Within hybrid DFT (HSE06), Si on Al's site next to interstitial N in wurtzite AlN (P63mc) (charge -1, spin 1/2, about C1 symmetry, nucleus: Al with 4 N at 1.86 to 1.90 Å, 4.98 Å from the atom with the most spin) (remark: this charge is never the stable one; the isotropic part lacks core polarization) is found to have an aluminum-27 A-tensor principal value closest to zero of 24.3 MHz, an intermediate-magnitude principal component of A(²⁷Al) of 24.3 MHz and a largest-magnitude principal value of the ²⁷Al hyperfine tensor of 27.5 MHz.